First-principles data

Q: What does r²SCAN0 give for Ba24CrO36Sr11 [Pm]?
A: The volume is 19.5 Å³ per atom.

Q: What does r²SCAN+rVV10 give for Sc6SbSe4 [Cmcm]?
A: The formation energy is -1.56 eV per atom.

Q: What does the study of a defect (r²SCAN, along one configuration coordinate) give for Ca on Zr's site in monoclinic ZrO2 [P21/c]?
A: The width of the defect's emission band at half its height, at 300 K is 0.74 eV and the defect's Huang-Rhys factor is 21.2.

Task: estimate the DFT-r2SCAN result for Nb2NiP [P21/m].
Answer: formation energy -0.80 eV per atom

Q: What does r²SCAN+rVV10 give for LaAsO3 [P21/m]?
A: The volume is 14.0 Å³ per atom.

Q: What does DFT-r2SCAN give for the (11-21) surface of Ta2CuGa3 [P63/mmc]?
A: The surface energy is 1.85 J/m².

Task: estimate the DFT-r2SCAN result for CdKNaO2 [C2/m].
Answer: shear modulus 22 GPa and Young's modulus 54 GPa

Task: estimate the DFT-r2SCAN result for Ru36O [P-3m1] (no spin).
Answer: volume 13.4 Å³ per atom

Q: What does r²SCAN+rVV10 give for IrN2 (iridium dinitride) [P21/c]?
A: The calculated band gap is 0.53 eV.

Q: What does DFT-HSE06 give for Ga3N3OZn [P1]?
A: The volume is 11.5 Å³ per atom.

Q: What does r²SCAN+U+rVV10 give for 2H-CuO2Y [P63/mmc]?
A: The net magnetic moment is 0.00 μB per atom.

Q: What does r²SCAN+rVV10 give for CaPbTe2 [Fd-3m]?
A: The formation energy is -1.18 eV per atom.